crystal, symmetry, case, functional, result
Sr3ZnAl4, P63mc, -, r²SCAN, formation energy from the elements -0.28 eV/atom
BaGe₂In₂, "P3̄m1, #164", -, r²SCAN, ratio of the second-largest to the largest principal plasma energy 1; flat-surface solar absorptance 52 %; daylight transmittance at a film thickness of 200 nm 0.00 %; localised surface plasmon Q factor (−ε_1/ε_2) for 555 nm light 0.00; optical reflectivity at a wavelength of 555 nm 46 %; reflectance contrast between polarisations at 555 nm 6 points
O₈TiW₂, "C2/m, #12", -, Boltzmann equation in r2SCAN+rVV10, "ratio of coherence conductivity κ_c to total lattice thermal conductivity κ_L at 300 K (BTE with the r2SCAN functional) 11.70 %; lattice thermal conductivity anisotropy ratio κ_max/κ_min at 300 K (BTE, r2SCAN) 2.43; smallest eigenvalue of the κ_L tensor at 300 K (r2SCAN-BTE) 2.13 W/mK; mean ratio of phonon line width to phonon frequency at 300 K (DFT-BTE, r2SCAN) 3.70 %; average lattice thermal conductivity at 300 K (r2SCAN+rVV10) 3.87 W/mK"
BiCaO₆SrY, "P1̄, #2", gap: HSE06, "the Bethe-Salpeter equation (on r2SCAN's bands, from HSE06's gap)", "optical gap (first bright exciton, based on the HSE06 fundamental gap) 3.45 eV"